Calculated properties

(001) NaAg2Cl3 surface (I4/mmm, no. 139), slab thickness = 16.4 Å by r²SCAN-L -> theoretical E_g 1.7 eV
Ca5Se4Te (I4/m), (001) surface, 11.9 Å film by HSE12+SOC -> theoretical E_g 3.2 eV
Ag2B2SSe3 (C2, no. 5) by r2SCAN meta-GGA -> theoretical E_g 2.0 eV
SrMgPd2Ga (I-4m2), (100) surface, 6.3 Å film by HSE06 hybrid DFT -> theoretical E_g 0.0 eV
HfTiSe4, 2D sheet by GW (G0W0@r²SCAN) -> theoretical E_g 1.0 eV
(001) Y3Te2S2 surface (C2/m, no. 12), slab thickness = 14.4 Å by DFT (PBEsol) -> theoretical E_g 0.0 eV
Mg4Zn4Te3Se5 (P1) by MN12-SX -> theoretical E_g 2.6 eV
(110) Ti2Ni2AlBi surface (I-42d, no. 122), slab thickness = 4.1 Å by DFT (PBEsol) -> theoretical E_g 0.0 eV
ZrPd2In, (110) slab, roughly 9 Å in thickness, outermost In sites occupied by Mg by HSE06 hybrid DFT -> theoretical E_g 0.0 eV
LaNiAs2 (P4/nmm), (100) surface, 4.0 Å film by HSE12 -> theoretical E_g 0.0 eV
(110) B2 UAs surface, slab thickness = 14.6 Å by HSEsol -> theoretical E_g 0.0 eV [observed: bulk UAs (Fm-3m): band gap = 0 eV (a metal, no gap)]
(100) Pt2Cu surface (Cmcm, no. 63), slab thickness = 5.6 Å by HSE06 hybrid DFT -> theoretical E_g 0.0 eV
(001) Ni2SeTe2 surface (P-1, no. 2), slab thickness = 9.9 Å by BLYP -> theoretical E_g 0.0 eV
(10-10) Mg3Y3IrPt2 surface (P-62m, no. 189), slab thickness = 12.6 Å by HSE06 hybrid DFT -> theoretical E_g 0.0 eV
Pd2AuAgSn4 (P-3m1), (11-20) surface, 10.4 Å film by GAM -> theoretical E_g 0.0 eV
(001) Y2Ge3 surface (Immm, no. 71), slab thickness = 12.5 Å by BEEF-vdW -> theoretical E_g 0.0 eV